According to BLYP, a (010)-oriented slab of InPt5 (~12 Å thick, outermost Pt replaced by Ag) has a density of states within about 0.2 eV of the Fermi energy of 0.529 states/eV per atom. At the v2-sregTM level, neutral C at an interstitial site (C(i)) in AuTi3H3 (Pm-3n, No. 223) (supercell of 28 atoms) shows a density of states within about 0.4 eV of the Fermi energy of 0.524 states/eV per atom. At the r2SCAN+SOC level, a NbTi2(001) slab (I4/mmm, No. 139) (film thickness 17.5 Å) shows a theoretical electronic band gap of 0.00 eV. When bulk NbTi2 (phase not stated) is measured, the band gap is 0 eV (a metal, no gap). According to r2SCAN, Al substituting for Pt (next to 8 Pt and 4 W) in WPt6Ni (P4/mmm) (1 in 24) has a cell parameter a of 3.932 Å, a length of lattice vector c of 7.663 Å, a doped-site bond distance d_avg, averaged over the 12 nearest neighbours of 2.726 Å and a change in average atomic volume of -0.017 %. According to PBEsol, a neutral Ga monovacancy (V(Ga)) (next to 3 As and 1 P) in Al4Ga3P6As (R3m, No. 160) (56-atom supercell, referenced to the pure elements) (remark: doubtful) has a ΔEf of 3.27 eV. At the r2SCAN+rVV10 level, neutral Hf on the Co site (Hf(Co)) (site 2 of 3) in Co2FeHf3 (P-3m1, No. 164) (36-atom supercell, referenced to the pure elements) (remark: doubtful: it includes the strain energy of another functional's geometry) shows a ΔEf of 3.05 eV. At the HSE06 level, the (100) surface of SrSnS2F (P4/nmm) (7.8 Å film) (remark: doubtful: it includes the strain energy of another functional's geometry) shows a γ_surf of 0.33 J/m^2. At the r2SCAN+SOC level, an Au dopant on a Ga site (Au(Ga)) in GaZn2CaSi (I-4m2, No. 119) (1 of 5 replaced) (remark: doubtful: it includes the strain energy of another functional's geometry) shows an energy of substitution of -0.30 eV. According to r2SCAN, Ag4C4N4Te3S (Pm, No. 6) has a CBM effective mass of 0.73 mₑ. At the HSE12s level, neutral Sc on the Pt site (Sc(Pt)) (14-fold site) in Pt3Sc2Mg2 (R-3m, No. 166) (supercell of 49 atoms) shows a density of states within about 0.4 eV of the Fermi energy of 0.436 states/eV per atom. At the TASK level, Au substituting for Cd (site 2 of 2) in Cd2InAl3O8 (Cm) (1 in 4) shows a M_tot per cell of 1 μ_B and a highest spin moment of any atom of 0.363 μ_B. According to SevenNet-l3i5 (machine-learned potential), a NiInSb(110) slab (F-43m, No. 216) (film thickness 8.7 Å) has a γ_surf of 0.60 J/m^2. According to r2SCAN+D3(BJ)-ATM, a neutral Au monovacancy (V(Au)) (site 3 of 7) in Au13Pd3 (Amm2, No. 38) (supercell of 32 atoms) has a density of states within about 0.4 eV of the Fermi energy of 0.303 states/eV per atom. At the EAM (force field) level, PdCu2Ag2 (Amm2, No. 38) shows a bulk elastic modulus of 128 GPa. At the HSE06 level, a NiTe(11-20) slab (R3m, No. 160) (film thickness 5.2 Å) shows a work function of 4.92 eV. According to rSCAN, an Y dopant on a La site (Y(La)) in FeRuLaSi2 (I-4m2, No. 119) (1 of 5 replaced) (remark: doubtful: it includes the strain energy of another functional's geometry) has an energy of substitution of -0.08 eV.